Calculated properties

1. BaPbTi2O6 (barium lead titanium oxide) (#99): r²SCAN (remark: doubtful) hole conductivity effective mass (directional harmonic mean) 1.611 m_e
2. spinel cadmium aluminum oxide (#227), uniaxial [001] strain of +0.8%: GLLB-SC (remark: doubtful) hole conductivity effective mass (directional harmonic mean) 0.898 m_e
3. ordered GeS0.25Te0.75 (#6): rev-vdW-DF2 (remark: doubtful: the gap is so narrow that the bands may be inverted) hole conductivity effective mass (directional harmonic mean) 0.107 m_e
4. SrPbSnTiO6 (#82), +0.75% biaxial strain parallel to (100): GGA-PBE hole conductivity effective mass (directional harmonic mean) 1.181 m_e
5. CaCdAsI (#25), at p = 1 GPa: DFT-LDA (remark: doubtful) hole conductivity effective mass (directional harmonic mean) 1.787 m_e
6. cristobalite-type boron orthophosphate, uniaxial [110] strain of -1%: r²SCAN (remark: doubtful) hole conductivity effective mass (directional harmonic mean) 3.657 m_e
7. bismuthyl bromide (#62), +0.75% biaxial strain parallel to (001): r²SCAN hole conductivity effective mass (directional harmonic mean) 1.112 m_e, strain energy per atom 0.648 meV per atom, mean in-plane stress σ_∥ (positive = tensile) 0.616 GPa
8. Cd4ZnHgTe6 (cadmium zinc mercury telluride) (#6), +2.25% strain along [010], no Poisson relaxation: GGA-PBEsol (remark: doubtful: the gap is so narrow that the bands may be inverted) hole conductivity effective mass (directional harmonic mean) 0.094 m_e